Simulation summary

rhombohedral ZrSHCl [R3m, rhombohedral], nanosheet, 2 layers | rev-vdW-DF2 (remark: doubtful) | conduction band minimum below the vacuum level: 6.0 eV
Sn3S4Se2, neutral Se vacancy in a sheet, 27-atom cell | PBEsol | conduction band minimum below the vacuum level: 5.1 eV
monoclinic Hg2ZnSeTe2 [Cm, monoclinic], (010) slab, 4.4 Å film | MS1 | conduction band minimum below the vacuum level: 3.7 eV
hexagonal Ge5Si [P-62m, hexagonal], (10-10) slab, 11.9 Å film, hydrogen-capped | rev-vdW-DF2 | conduction band minimum below the vacuum level: 3.7 eV